Computed values

| compound | space group | theory | result |
|---|---|---|---|
| Ca<sub>2</sub>Rh<sub>5</sub>InAs<sub>2</sub> | P4/mbm | r2SCAN | absolute value of the nuclear quadrupole coupling constant of indium 33.3 MHz; highest In NQR frequency 5.55 MHz; EFG tensor eigenvalue V<sub>zz</sub> for As -2.35 ×10²¹ V/m²; electric field gradient asymmetry η at the arsenic nucleus 0.16; absolute value of the nuclear quadrupole coupling constant of arsenic 17.7 MHz; highest As NQR frequency 8.88 MHz |
| Y<sub>6</sub>SbAs<sub>3</sub>P<sub>2</sub> | C2/m | r2SCAN | density of electronic states at ε<sub>F</sub> 0.089 per eV per atom |
| Bi<sub>2</sub>ScCrO<sub>6</sub> | P2<sub>1</sub>/c | r²SCAN+U shifted to the HSE06 gap | threshold energy for direct absorption of 1 per micrometer 3.81 eV; calculated energy difference ΔE (absorption onset minus band gap) 0.43 eV; threshold energy for direct absorption of 10 per micrometer 4.02 eV; 589 nm absorption coefficient due to k-conserving transitions 0.00 per μm; η<sub>max</sub> of an ideal 0.5 μm thick solar cell (direct transitions only) 0.2 % |
| TiFe<sub>3</sub> | Cmcm | r2SCAN | average interband ε₂ between 800 and 2500 nm 29 |
| VNi<sub>6</sub>Pt<sub>5</sub> | Immm | r2SCAN | d<sub>NN</sub>(Ni–Pt) 2.53 angstrom; d<sub>NN</sub>(V–Ni) 2.59 angstrom |
| YRhO<sub>3</sub> | Pnma | r²SCAN + spin-orbit coupling | VB spin splitting 0.00 meV; valence-band spin-splitting coefficient α 0.00 eV Å; magnitude of the conduction-band spin splitting 0.00 meV; CB spin-splitting coefficient α 0.00 eV Å |
| Y<sub>2</sub>NiSb | Pnma | r2SCAN | density of electronic states at ε<sub>F</sub> 0.76 per eV per atom |
| TaPd2Pt | I-4m2 | r2SCAN | ρλ along the worst axis 16.1 ×10⁻¹⁶ Ω m² |
| Li<sub>2</sub>ScInO<sub>4</sub> | P2/m | r²SCAN shifted to the HSE06 gap | n(0) 1.91; ion-clamped dielectric constant 3.65; index of refraction at 589 nm 1.94; zero-frequency electronic birefringence Δn(0) 0.082; Δn at 589 nm 0.088; V-number 38 |
| Rb<sub>2</sub>SrCl<sub>4</sub> | Pbam | r²SCAN+rVV10 shifted to the HSE06 gap | threshold energy for direct absorption of 1 per micrometer 6.44 eV; calculated energy difference ΔE (absorption onset minus band gap) 0.08 eV; threshold energy for direct absorption of 10 per micrometer 7.48 eV; 589 nm absorption coefficient due to k-conserving transitions 0.00 per μm; η<sub>max</sub> of an ideal 0.5 μm thick solar cell (direct transitions only) 0.0 % |
| Ba<sub>3</sub>Sc<sub>2</sub>Bi<sub>4</sub> | C2/m | r²SCAN+rVV10 | formation enthalpy -1.00 eV per atom |
| FeNi<sub>15</sub>Sb<sub>4</sub> | P4/mmm | r2SCAN | d<sub>NN</sub>(Fe–Ni) 2.47 angstrom; Ni–Ni nearest-neighbor distance 2.47 angstrom; d<sub>NN</sub>(Ni–Sb) 2.59 angstrom |